r²SCAN run on a-Ga-Zn-O (cation ratio Ga:Zn = 5:1), Ga atom (with a share of the trapped electrons; neighbours O at 1.86, 1.88 and 1.98 Å; nearest metal Ga at 2.38 Å; 1.7 Å from the defect) at an O vacancy with one H 3.9 Å away (charge -1; as H on metal; the missing O was bonded to 2 Ga and 2 Zn; the metals nearest to the vacant site are Ga at 1.4 Å, Ga at 1.7 Å, Ga at 2.1 Å, Ga at 3.0 Å and Ga at 3.6 Å) (remark: not checked against measurements; a learned potential made the glass; metals trap two of the electrons; without the cell's charged background, about 0.2 eV higher per unit of positive charge; with the core hole its sign may differ) finished: initial-state Ga 1s binding-energy shift (relative to its element's mean in the defect-free film) = -0.10 eV, initial-state Ga 1s binding-energy shift (relative to the same atom without the defect) = -0.40 eV
r²SCAN run on amorphous multicomponent oxide with In, Ga and Zn cations in a mole ratio of 2:3:1, Ga atom (bonded to 5 O; 3.07 Å from the defect) at an O vacancy (charge +2; the missing O was bonded to 1 In and 2 Ga; nearest metals Ga at 2.0 Å, In at 2.0 Å, Ga at 3.0 Å, Ga at 3.1 Å and Ga at 3.5 Å) (remark: not checked against measurements; a learned potential made the glass; without the cell's charged background, about 0.2 eV higher per unit of positive charge; with the core hole its sign may differ) finished: initial-state Ga 1s binding-energy shift (relative to its element's mean in the defect-free film) = 0.32 eV, initial-state Ga 1s binding-energy shift (relative to the same atom without the defect) = -0.01 eV